Computed values

crystal	case	theory	remark	magnitude of the vacuum-level step across the film [eV]
freestanding (110)-oriented HfO2 thin film 8 cation layers thick, cut from the ferroelectric orthorhombic Pca2_1 phase	c as the polar axis, uptake of 2 H2O per surface in a 36 Å² cell	PBEsol on r2SCAN+rVV10 geometries	not checked against measurements; sensitive to the arrangement of H	0.01